crystal	symmetry	case	method	remark	result
β-Ga2O3	C2/m	Fe on Ga's site next to Zn on Ga's site, in its lowest form at each charge	HSE06	the supercell may bias an open shell's anisotropy; not checked against measurements	lowest principal value of the elastic dipole (positive if it expands the crystal) (charge -1, Fermi level at the valence band top) 5.0 eV; middle principal value of the elastic dipole (positive if it expands the crystal) (charge -1, Fermi level at the valence band top) 5.5 eV; highest principal value of the elastic dipole (positive if it expands the crystal) (charge -1, Fermi level at the valence band top) 5.9 eV
zinc-blende GaP	F-43m	interstitial Sn, in the lowest form on its migration path	HSE06	a rival form or path lies close; not checked against measurements	lowest principal value of the elastic dipole (positive if it expands the crystal) (charge +2, Fermi level at the valence band top) 16.5 eV; middle principal value of the elastic dipole (positive if it expands the crystal) (charge +2, Fermi level at the valence band top) 16.7 eV; highest principal value of the elastic dipole (positive if it expands the crystal) (charge +2, Fermi level at the valence band top) 16.9 eV